DFT results

With r2SCAN+rVV10 with HSE06 band edges, we obtain for a hydrogen monovacancy (VH) in DyH6P3O6 in C2/m, no. 12 (crystallographic position 8j, x/a = 0.24, y/b = 0.19, z/c = 0.87) (remark: By its imaginary polar vibration the perfect crystal would distort at 0 K, and these numbers are for the undistorted form) a number of singly occupied orbitals in the +1 charge state of 0.00, a number of singly occupied orbitals in the 0 charge state of 1 and a number of singly occupied orbitals in the -1 charge state of 0.00.
Calculations on N on O's site in LiAlSi2O6 in C2/c (site 8f at 0.11 0.42 0.14) with r2SCAN with HSE06 band edges (remark: further charges may be stable) yield a number of singly occupied orbitals in the 0 charge state of 1 and a number of singly occupied orbitals in the -1 charge state of 0.00.
With r2SCAN with HSE06 band edges, we obtain for interstitial Ca in SrCa3O4 in Pm-3m (remark: further charges may be stable) a number of singly occupied orbitals in the +2 charge state of 0.00 and a number of singly occupied orbitals in the +1 charge state of 1.
Calculations on a sulfur atom occupying a nitrogen lattice site (SN) in BaN6 in P21/m, no. 11 (site multiplicity 2, Wyckoff letter e, coordinates 0.78 0.25 0.58) with r2SCAN with HSE06 band edges (remark: further charges may be stable) yield a number of singly occupied orbitals in the +1 charge state of 0.00, a number of singly occupied orbitals in the 0 charge state of 1 and a number of singly occupied orbitals in the -1 charge state of 0.00.
Calculations on a nitrogen atom occupying a selenium lattice site (NSe) in rock-salt CaSe with r2SCAN+rVV10 with HSE06 band edges yield a number of singly occupied orbitals in the +2 charge state of 1, a number of singly occupied orbitals in the +1 charge state of 0.00, a number of singly occupied orbitals in the 0 charge state of 1 and a number of singly occupied orbitals in the -1 charge state of 0.00.
With r2SCAN with HSE06 band edges, we obtain for a calcium monovacancy (VCa) in Ca2Ba3Si2N6 in C2/c, no. 15 a number of singly occupied orbitals in the -1 charge state of 1 and a number of singly occupied orbitals in the -2 charge state of 0.00.
Calculations on N on Se's site in Mg2SeS in R-3m with r2SCAN with HSE06 band edges (remark: further charges may be stable) yield a number of singly occupied orbitals in the 0 charge state of 1 and a number of singly occupied orbitals in the -1 charge state of 0.00.
Calculations on S on Cd's site in Cd3BeS4 in I-42m (site 2a at 0 0 0) with r2SCAN with HSE06 band edges (remark: further charges may be stable) yield a number of singly occupied orbitals in the +3 charge state of 1, a number of singly occupied orbitals in the +1 charge state of 1, a number of singly occupied orbitals in the 0 charge state of 0.00, a number of singly occupied orbitals in the -1 charge state of 1 and a number of singly occupied orbitals in the -2 charge state of 0.00.